crystal & space group & system & functional & lattice contribution to the thermal conductivity parallel to a [W m⁻¹ K⁻¹] & lattice thermal conductivity along [010] [W m⁻¹ K⁻¹] & κ$_L$ along c [W m⁻¹ K⁻¹] \\
\hline
SrLa2S2F4 & I4/mmm & at 300 K & r2SCAN meta-GGA & 4.1 & 4.1 & 3.2 \\